DFT results

SrMgBiH (#129)
functional: HSE06
calculated bandgap energy: 0.91 eV